Computed values

At the transition-state theory on optB88-vdW//r2SCAN+rVV10 level, (3-aminopropyl)triethoxysilane adsorbed on methylated amorphous SiO2 as a model for SiOCH, with 2.8 Si–CH3 nm⁻² and 1.4 OH nm⁻² (at a gas pressure of 10 Pa, in a 1.45 nm² simulation cell) (remark: not checked against measurements; one patch of a glass that a learned potential made; the slab may have a lower form) shows a log10 θ_mol,eq (fractional, non-reactive) at 250 °C of -2.0.

According to transition-state theory on r2SCAN+rVV10, MoCl5 adsorbed on a full inhibitor layer of trimethoxy(propyl)silane (bound by Si(nPr)(OMe)3 → SiC5H13O2* + CH2O* + ½ H2; 2.0 per nm²) on bare W(110) surface (at a gas pressure of 10 Pa, in a 1.48 nm² simulation cell) (remark: not checked against measurements; the reference layer relaxed to a lower form; with estimated vibrations) has a log10 θ_mol,eq (fractional, non-reactive) at 400 °C of 0.0.

At the transition-state theory on r2SCAN+rVV10 level, Mo(CO)6 adsorbed on a full inhibitor layer of 1,2,4-triazole (bound by triazole + NH2* → C2H2N3* + NH3; 3.4 per nm²), less one molecule per cell, on a-Si3N4 surface bearing 4.3 NH2 groups and 4.3 NH groups per nm² (at a gas pressure of 10 Pa, in a 1.16 nm² simulation cell) (remark: not checked against measurements; one patch of a glass that a learned potential made; the slab has a lower form; with estimated vibrations) shows a log10 θ_mol,eq (fractional, non-reactive) at 250 °C of -6.4.

At the transition-state theory on rev-vdW-DF2//r2SCAN+rVV10 level, MoO2Cl2 adsorbed on a full inhibitor layer of C6H6 (bound by C6H6 → C6H5* + ½ H2; 2.6 per nm²) on bare Mo(110) surface (at a gas pressure of 10 Pa, in a 1.54 nm² simulation cell) (remark: not checked against measurements; it binds more strongly between the inhibitors; with estimated vibrations) shows a log10 θ_mol,eq (fractional, non-reactive) at 400 °C of -4.8.